| Crystal | Space group | Functional | Result | lab value |
|---|---|---|---|---|
| K2GdO3 | P2/m | DFT-r2SCAN | D_calc 4.52 g/cm^3; decomposition energy ΔEd (compound minus competing phases) 41 meV/atom; cohesive energy per atom 4.67 eV per atom | - |
| C15 Al2Ca | - | DFT-PBE | D_calc 2.43 g/cm^3; decomposition energy ΔEd (compound minus competing phases) -31 meV/atom; cohesive energy per atom 3.25 eV per atom; density of states at the Fermi level 0.45 per eV per atom | density 2.405 g/cm³ (X-ray density) |